{"formula": "amorphous InGaZnO4", "case": "Ga atom (bonded to 4 O at 1.82 to 1.89 Å), defect-free, quenched sample 4", "xc": "HSE06 on r²SCAN geometries", "remark": "such values missed their lab check; a learned potential made the glass", "quadrupole coupling C_Q of ⁷¹Ga [MHz]": -12.9}